First-principles data

At the rev-vdW-DF2 level, tetragonal SnSiC₂ (110) (I-42d) (d_slab = 10.1 Å) shows an ionization potential of 5.39 eV.
At the DFT (PBE) level, tetragonal SnPb₄S₄Se (100) (I4mm) (d_slab = 4.3 Å) shows an ionization potential of 4.79 eV.
According to HSE06@PBE, ferroelectric sodium nitrite (100) (d_slab = 5.3 Å) has an ionization potential of 6.58 eV.
At the DFT (PBE) level, monoclinic ZnMg₃O₄ (010) (C2/m) (d_slab = 6.0 Å) shows an ionization potential of 4.84 eV.
At the rev-vdW-DF2 level, a 2D slab of rhombohedral GeSb₂Se₂Te₂ (R3m) (2-layer slab) (remark: doubtful) shows an ionization potential of 5.77 eV.
According to DFT (PBEsol), a 2D slab of Ga₄In₃Al₅Te₂Se₁₀ (remark: doubtful) has an ionization potential of 5.58 eV.
According to DFT-LDA, monoclinic AlIn₂P₃ (010) (Cc) (d_slab = 7.0 Å) has an ionization potential of 5.54 eV.
According to DFT-LDA, the (010) surface of HfSiO4 (Cmmm) (9.8 Å film) has an ionization potential of 7.12 eV.
According to DFT-LDA, a sheet of Cr2SOBr2 (remark: doubtful) has an ionization potential of 5.32 eV.
According to WC, the (11-20) surface of SnSi2Ge3 (P3m1) (6.0 Å film, hydrogen-capped) has an ionization potential of 4.57 eV.
At the DFT (PBE) level, the (100) surface of HfO2 (P42/nmc) (3.6 Å film) shows an ionization potential of 6.06 eV.
When InSb (F-43m) is measured, the ionisation energy is 4.9 eV. At the DFT (PBEsol) level, the (10-10) surface of wurtzite InSb (P63mc) (4.0 Å film) shows an ionization potential of 4.85 eV.
At the PBE+D3(BJ) level, a 2D slab of monoclinic WSSe (Cm) (1-layer) shows an ionization potential of 5.33 eV.
According to PBE0@PBE, a (11-20) film of Al4PAs2Sb (about 8 Å thick (on the ordered crystal's own axes)) has an ionization potential of 5.86 eV.
At the HSE06@PBE level, a 2D slab of monoclinic GaInSeTe (Cm) (1-layer) (remark: doubtful) shows an ionization potential of 5.79 eV.
At the vdW-DF-C09 level, a 2D slab of monoclinic MoWO₆ (Pm) (2-layer slab) (remark: doubtful) shows an ionization potential of 7.68 eV.